Calculated properties

With HSE, we obtain for Y on Zr's site in HfZrO4 (Pc) (net spin 1 μB at charge 0 and 0 μB at charge -1) (remark: the same atoms are lower as another defect; the host itself traps this carrier about as well) an acceptor ionization energy (0/-) of 0.60 eV and a (0/-) CTL below the CBM of 5.02 eV.

With rev-vdW-DF2, we obtain for the reaction Mo(CH2CHCH2)Cp(CO)2* + O* → Mo(CH2CHCH2)Cp(CO)* + CO2* on Mo(110) precovered with 4.6 O per nm² (in-plane cell area 1.75 nm²) (remark: the barrier may be too high, as the path starts above the reactants' lowest state) a Mo-C bond length in the transition state (breaking bond) of 4.78 angstrom, a r(C···O) of the newly forming bond in the transition structure of 1.72 angstrom, a transition-state imaginary-mode wavenumber with immobile slab atoms, sign dropped of 371 cm⁻¹, a Bader charge on the adsorbate in the transition state (net) of -3.04 e and a change in forward activation energy on including zero-point energy of -0.02 eV.

With rev-vdW-DF2, we obtain for the band of the Mo-O stretch of O bonded to Ga and Mo (the lower in wavenumber of 2 such; one mode per cell) at the reacting site after the step O-MoO2Cl* + H2O → O-MoO2(OH)* + HCl (earlier: MoO2Cl2 binds at O-H and loses Cl as HCl) on amorphous InGaZnO$_{4}$ surface with 6.9 OH groups per nm² (in-plane cell area of 1.2 nm²) (remark: one small patch, and a learned potential made the glass; the product may have lower forms) a mean length of the bonds involved in the stretch of 1.834 angstrom.

Calculations on the bimolecular gas-phase exchange WBr₅ + SiCl₄ → WBr₄Cl + SiBrCl₃ with ωB97M-V//ωB97X-D3(BJ) (remark: not checked against measurements; strong spin-orbit coupling is left out) yield a ΔH of reaction at 298 K of 6.3 kJ/mol, a Δ$_{r}$G(100 °C, 1 bar) of 1.1 kJ/mol, a Δ$_{r}$G(200 °C, 1 bar) of -0.4 kJ/mol, a Δ$_{r}$G(300 °C, 1 bar) of -1.9 kJ/mol and a Δ$_{r}$G(400 °C, 1 bar) of -3.4 kJ/mol.

Calculations on a Zn atom (bonded to 4 O; 2.33 Å from the defect) at interstitial H (charge -1; as a hydroxyl; nearest metals Zn at 2.3 Å, In at 2.4 Å, Zn at 2.5 Å, Zn at 2.6 Å and In at 3.1 Å) in amorphous In-Zn oxide (In:Zn = 1:2) with r²SCAN (remark: not checked against measurements; a learned potential made the glass; it may ionize in a larger cell; metals trap two of the electrons, and in HSE06 such forms are almost never as stable as charge +1; includes a lasting rearrangement of the glass; without the cell's charged background, about 0.2 eV higher per unit of positive charge; with the core hole its sign may differ) yield a Zn 1s binding energy shift in the initial-state approximation, relative to the Zn mean in the pristine film of -0.04 eV and a Zn 1s binding energy shift in the initial-state approximation, relative to the same atom without the defect of 0.14 eV.

Calculations on an O atom (bonded to 2 Ga and 1 Zn at 1.81 to 1.98 Å) in amorphous In-Ga-Zn oxide (In:Ga:Zn = 1:3:6) (defect-free, quenched sample 8) with r²SCAN (remark: such values missed their lab check; a learned potential made the glass) yield an oxygen-17 quadrupolar coupling C_Q of 4.93 MHz and an asymmetry η$_{Q}$ of the quadrupole coupling tensor of 0.61.

Calculations on In on Zn's site in MgZn7Se8 (F-43m) (an ordered alloy, on the 4b site with 4 Se neighbours at a mean 2.47 Å) with DD-RSH-CAM (remark: a lower state may be missing; a charge may not be stable; this method missed its lab check) yield a (+/0) CTL above the VBM of 3.08 eV, a donor ionization energy (+/0) of 0.12 eV, an acceptor ionization energy (0/-) of 3.10 eV and a (0/-) CTL below the CBM of 0.10 eV.

Calculations on the rupture of the Si–N linkage of Si(NH$_{2}$)$_{2}$(OH)-N(SiH$_{3}$)$_{2}$, a molecular model of silicon nitride, by F⁻ together with NH$_{4}$⁺ in aqueous medium (3 extra explicit H2O, [preassociated etchant] = 1 M, associative alternative to the lowest-energy path found) with LC-ωPBE-D3(BJ)/SMD//B3LYP-D4 (remark: this method missed its lab check; ωB97M-V's Si-N barriers are far below those from measured etch rates) yield a Gibbs free energy of activation ΔG‡ at 25 °C for the greatest climb from the reactants or any previously reached minimum of 84.1 kJ/mol.

Calculations on a surface Pt atom (bonded to H and 9 Pt; level with the adsorbate-free surface's top heavy atom; one of 2 alike) beside reacted SiH(NMe2)3 (split into C6H18N3Si (on Pt) and H (on Pt)) on clean Pt(111) (areal coverage of 0.94 per square nanometer) with r2SCAN+rVV10 (remark: other products may be lower) yield a length of the Pt–H bond of 1.87 angstrom, a d$_{min}$(Pt–Pt) of 2.71 angstrom and a maximum Pt–Pt bond length of 2.90 angstrom.

With r2SCAN+rVV10, we obtain for a Si dangling bond (backed by one Ge, one O and one Si) near the interface of HfO2/SiO2 on Si0.5Ge0.5(001) strained to Si (0.7 Å into the Si0.5Ge0.5 from interface 1, the upper (001) face of Si0.5Ge0.5 against SiO2, total charge 0, reaction: among the atoms of Si• + H2S, a step that breaks Ge-Si, Hf-S and S-H and forms Si-H and Si-S) (remark: one path at one site in one model; a more direct path may be much lower; not checked against measurements) a saddle-point energy relative to the neutral dangling bond and H$_{2}$S at infinite separation of 0.56 eV.

With binary-encounter-Bethe (BEB) theory on G0W0 levels//ωB97X-D3(BJ), we obtain for gaseous CHF2CN (name: difluoroacetonitrile) (remark: not checked against measurements) a total electron impact ionisation cross-section at 200 eV of 6.32 Å², a total electron impact ionisation cross-section at 500 eV of 4.05 Å² and a total electron impact ionisation cross-section at 1000 eV of 2.55 Å².

With HISS, we obtain for a NH-decorated O vacancy near the interface of orthorhombic HfO$_{2}$(100) on an amorphous SiO$_{2}$ layer (in orthorhombic HfO$_{2}$, 0.3 Å from interface 1) (remark: one site in one model; the passivant doesn't stay bonded at the defect; includes a wider rearrangement of the stack; its depth differs with its charge; the same calculation in HSE06 missed its lab check) a position of the +4/+3 level above the valence-band top of orthorhombic HfO$_{2}$ of 1.57 eV and a position of the +3/0 level above the valence-band top of orthorhombic HfO$_{2}$ of 2.35 eV.

With PBEsol (partly with r2SCAN force constants) + T-matrix, we obtain for Co$_{\mathrm{i}}$ in wurtzite AlN (charge state -1) (remark: not checked against measurements; the defect's scattering is probably a little low; a charged defect's resonance can depend on the cell's size; from a small supercell, whose images affect the defect strongly) a lowest phonon resonance frequency (sharp or broad resonance) in the scattering phase shifts of 4.6 THz.

With detailed balance with unit sticking on r2SCAN+rVV10//rev-vdW-DF2, we obtain for AlHI2 adsorbed on Al/Cu-terminated η2-CuAl(001) (axes b < c < a) (remark: the same calculation in rev-vdW-DF2 missed its lab check on binding energies) a base-10 logarithm of the desorption rate constant in s⁻¹ at 200 °C of -7.8, a base-10 logarithm of the desorption rate constant in s⁻¹ at 300 °C of -3.5 and a base-10 logarithm of the desorption rate constant in s⁻¹ at 400 °C of -0.4.

With a mean-field microkinetic model on optB88-vdW//rev-vdW-DF2 (worse than guessing on published processes), we obtain for thermal atomic layer deposition of NiAl from Ni(CO)$_{4}$, followed by Al(CH$_{3}$)$_{2}$Cl and then H$_{2}$, on the mixed Al/Ni-terminated NiAl(110) surface (doses: 10 Pa for 2 s then 100 Pa for 10 s then 100 Pa for 10 s, with 5 s purges) (remark: this model missed its lab check; growth from the precursor alone may be false; the model has no sink for the precursor's carbon, so any that stays limits growth; unlimited, CVD-like growth from an endless supply of gas, off the film's composition, with solid C favoured) a net growth per cycle (GPC) of Ni at 100 °C of 19 atoms/nm², a net growth per cycle (GPC) of Ni at 200 °C of 8200 atoms/nm² and a net growth per cycle (GPC) of Ni at 300 °C of 170000 atoms/nm².

With r2SCAN+rVV10, we obtain for the band of the C-H stretch of CH3 bonded to Si (the higher in wavenumber of 2 such; one mode per cell) at the reacting site after the step SiMe3Cl → SiMe3* + Cl* on adsorbate-free (0001) surface of the α polymorph of Al$_{2}$O$_{3}$ (in-plane cell area of 1.4 nm²) (remark: such values missed their lab check in r2SCAN+rVV10; other bonds also changed, which the equation doesn't show; the product may have lower forms) a harmonic frequency of 3029 cm⁻¹, a Morse estimate of the anharmonic vibrational wave number of 2903 cm⁻¹ and a harmonic freq. (deuterated, H → D) of 2214 cm⁻¹.